Calculated properties

At the r²SCAN+rVV10 level, the etch step (*Ge)2SiCl2 → the surface without it + SiCl2(g) (SiCl2 leaving; once the site has reacted with 1 Cl2; Ge in place of two of the site's Si neighbours) on Si(100)-(2×1), with one Cl on each dimer atom (1.18 nm² cell) (remark: includes the strain of a crowded layer) shows a ZPE correction to the activation energy of -0.06 eV and a zero-point energy correction to the reaction energy, products separated of -0.09 eV.